* chromium niobium nitride CrNbN2 in P-6m2, spin polarization neglected: DFT (PBE) formation enthalpy -0.66 eV/atom
* potassium rhenium nitride KRe2N5 in R-3m: r²SCAN+rVV10 formation enthalpy 0.07 eV/atom
* lithium chromium chloride Li2CrCl4 in C2/c: r²SCAN+U formation enthalpy -1.76 eV/atom
* cesium ruthenium chloride Cs3Ru2Cl9 in R3m: r²SCAN+U formation enthalpy -1.48 eV/atom